| Compound | Symmetry | Case | Functional | Work function [eV] |
|---|---|---|---|---|
| Hf4TiN4 | I4/m | (001) surface, 4.5 Å film | WC | 2.35 |